{"formula": "tetragonal LiInSe₂ (lithium indium selenide)", "sg": "P4̄m2, No. 115", "xc": "GGA-PBEsol", "electron effective mass m* [m0]": 0.15}
{"formula": "hexagonal NbMo₃N₄ (niobium molybdenum nitride)", "sg": "P6̄m2, No. 187", "case": "ordering with P6̄m2 symmetry, 6% of pairs unlike", "xc": "SCAN", "computed electronic band gap [eV]": 0.00}